Calculated properties

When a Zn atom (bonded to 4 O; 3.33 Å from the defect) at an O vacancy with one H 2.2 Å away (charge -1; as H on metal; the missing O was bonded to 2 In and 1 Zn; the metals nearest to the vacant site are Zn at 1.7 Å, In at 2.0 Å, In at 2.4 Å, Zn at 2.9 Å and Ga at 3.5 Å) in amorphous In-Ga-Zn oxide (In:Ga:Zn = 2:1:2) is calculated with r2SCAN (remark: not checked against measurements; a learned potential made the glass; metals trap two of the electrons, and in HSE06 such forms are almost never as stable as charge +1; without the cell's charged background, about 0.2 eV higher per unit of positive charge; with the core hole its sign may differ), the Zn 1s binding energy shift in the initial-state approximation, relative to the Zn mean in the pristine film is 0.41 eV and the change in the atom's initial-state Zn 1s binding energy on introducing the defect is 0.28 eV.
When a Zn atom (bonded to 4 O; 3.59 Å from the defect) at an O vacancy (charge +2; the missing O was bonded to 1 In and 2 Zn; nearest metals Zn at 2.0 Å, Zn at 2.1 Å, In at 2.2 Å, Zn at 3.4 Å and Zn at 3.6 Å) in a-InZnO (In:Zn = 1:1) is calculated with r2SCAN (remark: not checked against measurements; a learned potential made the glass; without the cell's charged background, about 0.2 eV higher per unit of positive charge; with the core hole its sign may differ), the Zn 1s binding energy shift in the initial-state approximation, relative to the Zn mean in the pristine film is 0.04 eV and the change in the atom's initial-state Zn 1s binding energy on introducing the defect is -0.08 eV.
We ran r2SCAN on a Zn atom (neighbours O at 1.92, 1.99, 2.04 and 2.16 Å; nearest metal In at 2.80 Å) in amorphous InGaZnO4 generated with a cooling rate of 3 K/ps (defect-free, melt-quenched sample 6) (remark: not checked against measurements; a learned potential made the glass) and found that its Zn 1s binding energy shift in the initial-state approximation, relative to the Zn mean in the pristine film is 0.26 eV.
When a Zn atom (bonded to 4 O; 3.22 Å from the defect) at an O vacancy (charge 0; the missing O was bonded to 1 Ga and 2 Zn; nearest metals Zn at 1.6 Å, Zn at 1.6 Å, Ga at 2.4 Å, Zn at 2.7 Å and Zn at 2.8 Å) in a-GaZnO (Ga:Zn = 1:5) is calculated with r2SCAN (remark: not checked against measurements; a learned potential made the glass; with the core hole its sign may differ), the Zn 1s binding energy shift in the initial-state approximation, relative to the Zn mean in the pristine film is -0.14 eV and the change in the atom's initial-state Zn 1s binding energy on introducing the defect is 0.00 eV.
We ran r2SCAN on a Zn atom (bonded to 4 O; 3.27 Å from the defect) at interstitial H (charge -1; as H on metal; nearest metals Ga at 1.6 Å, Ga at 2.4 Å, Zn at 3.0 Å, Zn at 3.2 Å and Zn at 3.3 Å) in a-GaZnO (Ga:Zn = 1:2) (remark: not checked against measurements; a learned potential made the glass; usually not the lowest form at this charge; includes a lasting rearrangement of the glass; without the cell's charged background, about 0.2 eV higher per unit of positive charge; with the core hole its sign may differ) and found that its Zn 1s binding energy shift in the initial-state approximation, relative to the Zn mean in the pristine film is 0.27 eV and its change in the atom's initial-state Zn 1s binding energy on introducing the defect is -0.17 eV.
We ran r2SCAN on a Zn atom (neighbours O at 1.85, 1.86 and 1.89 Å; nearest metal Ga at 2.99 Å; 2.54 Å from the defect) at an O vacancy (charge +2; the missing O was bonded to 2 In, 1 Ga and 1 Zn; nearest metals In at 2.3 Å, In at 2.5 Å, Ga at 2.5 Å, Zn at 2.5 Å and In at 3.3 Å) in amorphous indium gallium zinc oxide with an atomic ratio of In:Ga:Zn = 1:2:1 (remark: not checked against measurements; a learned potential made the glass; without the cell's charged background, about 0.2 eV higher per unit of positive charge; with the core hole its sign may differ) and found that its Zn 1s binding energy shift in the initial-state approximation, relative to the Zn mean in the pristine film is 1.06 eV and its change in the atom's initial-state Zn 1s binding energy on introducing the defect is 1.21 eV.
When a Zn atom (bonded to 4 O; 3.73 Å from the defect) at an O vacancy holding one H (charge -1; as H on metal; the missing O was bonded to 1 In and 3 Zn; nearest metals Zn at 1.8 Å, Zn at 2.0 Å, Zn at 2.2 Å, In at 2.7 Å and Zn at 3.0 Å) in amorphous In-Zn oxide (In:Zn = 1:5) is calculated with r2SCAN (remark: not checked against measurements; a learned potential made the glass; it may ionize in a larger cell; metals trap two of the electrons, and in HSE06 such forms are almost never as stable as charge +1; includes a lasting rearrangement of the glass; without the cell's charged background, about 0.2 eV higher per unit of positive charge; with the core hole its sign may differ), the Zn 1s binding energy shift in the initial-state approximation, relative to the Zn mean in the pristine film is -0.14 eV and the change in the atom's initial-state Zn 1s binding energy on introducing the defect is -0.02 eV.
We ran r2SCAN on a Zn atom (bonded to 4 O; 3.81 Å from the defect) at an O vacancy (charge +2; the missing O was bonded to 2 Ga and 1 Zn; nearest metals Zn at 1.5 Å, Ga at 2.1 Å, Ga at 2.9 Å, Zn at 3.1 Å and Ga at 3.3 Å) in a-GaZnO (Ga:Zn = 1:1) (remark: not checked against measurements; a learned potential made the glass; includes a lasting rearrangement of the glass; without the cell's charged background, about 0.2 eV higher per unit of positive charge; with the core hole its sign may differ) and found that its Zn 1s binding energy shift in the initial-state approximation, relative to the Zn mean in the pristine film is 0.66 eV and its change in the atom's initial-state Zn 1s binding energy on introducing the defect is 0.24 eV.
We ran r2SCAN on a Zn atom (bonded to 4 O; 2.88 Å from the defect) at an O vacancy holding one H (charge -1; as H on metal; the missing O was bonded to 2 In, 1 Ga and 1 Zn; nearest metals Ga at 1.6 Å, In at 2.1 Å, In at 2.2 Å, Zn at 2.9 Å and Zn at 3.0 Å) in amorphous indium gallium zinc oxide with an atomic ratio of In:Ga:Zn = 3:2:1 (remark: not checked against measurements; a learned potential made the glass; it may ionize in a larger cell; metals trap two of the electrons, and in HSE06 such forms are almost never as stable as charge +1; without the cell's charged background, about 0.2 eV higher per unit of positive charge; with the core hole its sign may differ) and found that its Zn 1s binding energy shift in the initial-state approximation, relative to the Zn mean in the pristine film is -0.25 eV and its change in the atom's initial-state Zn 1s binding energy on introducing the defect is -0.06 eV.
We ran r2SCAN on a Zn atom (bonded to 5 O; to 6 O without the defect; 3.46 Å from the defect) at an O vacancy with one H 2.4 Å away (charge -1; as H on metal; the missing O was bonded to 2 In, 1 Ga and 1 Zn; the metals nearest to the vacant site are In at 1.7 Å, Ga at 1.9 Å, Zn at 2.3 Å, In at 2.6 Å and Zn at 3.4 Å) in amorphous In-Ga-Zn oxide (In:Ga:Zn = 1:3:6) (remark: not checked against measurements; a learned potential made the glass; it may ionize in a larger cell; metals trap two of the electrons, and in HSE06 such forms are almost never as stable as charge +1; without the cell's charged background, about 0.2 eV higher per unit of positive charge; with the core hole its sign may differ) and found that its Zn 1s binding energy shift in the initial-state approximation, relative to the Zn mean in the pristine film is -0.08 eV and its change in the atom's initial-state Zn 1s binding energy on introducing the defect is 0.13 eV.
We ran r2SCAN on a Zn atom (bonded to 4 O; to 5 O without the defect; 2.26 Å from the defect) at interstitial H (charge +1; as a hydroxyl; nearest metals Zn at 2.3 Å, In at 2.6 Å, In at 2.7 Å, In at 2.8 Å and In at 3.0 Å) in amorphous In-Zn oxide (In:Zn = 2:1) (remark: not checked against measurements; a learned potential made the glass; without the cell's charged background, about 0.2 eV higher per unit of positive charge; with the core hole its sign may differ) and found that its Zn 1s binding energy shift in the initial-state approximation, relative to the Zn mean in the pristine film is 0.10 eV and its change in the atom's initial-state Zn 1s binding energy on introducing the defect is 0.36 eV.
We ran r2SCAN on a Zn atom (bonded to 5 O; to 3 O without the defect; 2.59 Å from the defect) at interstitial H (charge +1; as a hydroxyl; nearest metals Zn at 2.4 Å, Ga at 2.4 Å, Ga at 2.6 Å, Zn at 2.6 Å and Ga at 2.8 Å) in a-GaZnO (Ga:Zn = 2:1) (remark: not checked against measurements; a learned potential made the glass; includes a lasting rearrangement of the glass; without the cell's charged background, about 0.2 eV higher per unit of positive charge; with the core hole its sign may differ) and found that its Zn 1s binding energy shift in the initial-state approximation, relative to the Zn mean in the pristine film is 0.74 eV and its change in the atom's initial-state Zn 1s binding energy on introducing the defect is -0.04 eV.